DFT results

With hybrid DFT (HSE06), we obtain for a (11-20) slab of hexagonal close-packed Sn (11.8 Å film) (remark: doubtful: it includes the strain energy of another functional's geometry) a surface energy of 0.40 J/m2. Measurements on Sn (I41/amd) find a mean surface energy of 0.685 J/m² (solid-vapour, at the melting point).

With DFT-PBEsol, we obtain for SnNiRhLaSb (space group P4/nmm, no. 129) a density of states within about 0.4 eV of the Fermi level of 0.582 states/eV per atom.

Calculations on a sheet of Lu2SnCl2 (space group P-3m1) (2 layers) with r2SCAN+D3(BJ) yield a work function of 3.47 eV.

With HSE12, we obtain for O_{N} (site 3 of 3) in AlB3N3As (space group Pm, no. 6) (1 in 12) a density of states within about 0.4 eV of the Fermi level of 0.138 states/eV per atom.

With r2SCAN+rVV10, we obtain for Mn_{Cu} in Cu2LaMg6 (space group P4/mmm, no. 123) (25% Mn) a net spin moment of the cell of 3.64 μB and a largest spin moment on one atom of 4.020 μB.

Calculations on Cd_{In} in InBi3Se6 (space group Cmc2_1, no. 36) (1 in 4) with DFT (LDA) (remark: doubtful: it includes the strain energy of another functional's geometry) yield a substitution energy of 1.15 eV.

Calculations on the (010) surface of K2AuAgO4 (space group Amm2) (4.3 Å film) with HSEsol yield a computed smallest direct gap of 3.059 eV.

With hybrid DFT (HSE06), we obtain for neutral Va_{Al} (next to 4 Al, 4 Ir and 4 Pt) in Al3Pt2Ir (space group I4/mmm, no. 139) (24-atom cell) (remark: doubtful) a density of states within about 0.4 eV of the Fermi level of 0.185 states/eV per atom.

Calculations on VTi7Si8 (space group Pmmm, no. 47) with DFT-PBEsol yield a bulk modulus of 149 GPa.

Calculations on P_{Te} (site 1 of 2) in Y8GeAs3Te4 (space group R-3m, no. 166) (1 in 8) with DFT (LDA) (remark: doubtful: it includes the strain energy of another functional's geometry) yield a substitution energy of -0.04 eV.

With DFT (r2SCAN), we obtain for a (11-20) slab of CoLa2Si (space group R3m, no. 160) (6.1 Å film) a work function of 2.80 eV.

With r2SCAN+SOC, we obtain for Cl_{B} in GaRh5Mg2B2 (space group P4/mbm, no. 127) (1 in 8) (remark: doubtful: it includes the strain energy of another functional's geometry) a substitution energy of 4.20 eV.